HSE06 on r2SCAN geometries predicts that an In atom (bonded to 6 O; 3.70 Å from the defect) at an O vacancy holding one H (charge +1; as H on metal; the missing O was bonded to 2 Ga and 1 Zn; nearest metals Ga at 1.8 Å, Ga at 2.0 Å, Zn at 2.7 Å, Zn at 2.9 Å and Zn at 3.2 Å) in non-crystalline InGaZnO4 formed by cooling at 3 kelvin per picosecond (remark: such values missed their lab check, which had only other elements; a learned potential made the glass) has a ¹¹⁵In quadrupolar coupling constant C_Q of 199 MHz.